Simulation summary

crystal & space group & system & functional & remark & highest optical phonon frequency at Γ [cm⁻¹] \\
\hline
ordered Mg0.5Cd0.5PtIn & P-4m2 & biaxially strained by -1% in the (001) plane & DFT-r2SCAN & without LO-TO splitting & 239 \\
TiAu3 & P4/mmm & - & DFT-PBEsol & without LO-TO splitting & 248 \\
GaAl4P5 & I-4m2 & on the lattice of GaAl4As5 & DFT-PBEsol & without LO-TO splitting & 423 \\
intermetallic Pd2Tl3 & P-3m1 & biaxially strained by -1.6% in the (10-10) plane & DFT-PBEsol & without LO-TO splitting & 167 \\
intermetallic TiGaAl & P-6m2 & - & PET-OMAD-S (machine-learned potential) & without LO-TO splitting & 355 \\
Al2Be2Si2P5N & P1 & - & DFT-PBEsol & without LO-TO splitting & 684 \\
europium disilicide & P6/mmm & - & DFT-PBEsol & not the ground state; doubtful: differences from other cells or methods may come from unequal k-meshes, smearings or other settings; without LO-TO splitting & 431 \\
ordered HgS0.25Se0.25Te0.5 & I-42m & uniaxial strain ∥ [110]: +2.4% & DFT-r2SCAN & without LO-TO splitting & 223 \\
LaAuGa2 & R-3m & - & DFT-HSE06 & without LO-TO splitting & 180 \\
cesium lithium platinum oxide (Cs2Li2PtO4) & C2/m & - & DFT-r2SCAN & without LO-TO splitting & 714 \\
GaB2N2P & I-4m2 & under 9 GPa & DFT-r2SCAN & without LO-TO splitting & 977 \\
rubidium sodium zinc sulfide (RbNaZnS2) & C2/c & - & DFT-PBEsol & without LO-TO splitting & 326 \\